First-principles data

Formula	Space group	Method	Remark	Magnetic moment [Bohr magnetons per atom]
neodymium silver arsenide NdAgAs2	Pnma	r2SCAN	4f moments left out	0.00